crystal	symmetry	theory	aggregate shear-wave velocity V_S [km/s]	elastic Debye temperature θ_D [K]
Cr12AlGaGe2	Fm-3, No. 202	SevenNet-0 (machine-learned potential)	2.580	378.6
CsKLiAlH6	F-43m, No. 216	PBEsol	2.632	369.1